Computed values

According to PBE+D3, Ag3Cu3Sn2 (space group Pm) (-1% biaxial strain in the (001) plane) has a N(E) within ~0.2 eV of E_F of 0.246 states/eV per atom.
According to DFT-r2SCAN, tetragonal Na₅NiO₂S (space group P4/mmm) has a spin polarisation in the vicinity of the Fermi level of -100 % and a maximum spin magnetic moment on a single atom of 0.807 μB.
According to DFT-PBE, YSc2Al2N5 (space group R3m) (-0.75% biaxial strain in the (10-10) plane) has a c lattice constant of 38.09 Å, a D_calc of 4.645 g/cm3, an average nearest-neighbour interatomic distance of 2.183 Å, a minimum first-shell distance around Sc of 2.225 Å, a largest Sc–ligand distance in the first coordination shell of 2.247 Å and a relative change in the (10-10) interplanar spacing of 0.489 %.
At the DFT-PBE level, orthorhombic Cd₃Mg₅S₈ (space group P222) (remark: doubtful: it includes the strain energy of another functional's geometry) shows an enthalpy of formation of -1.14 eV atom⁻¹.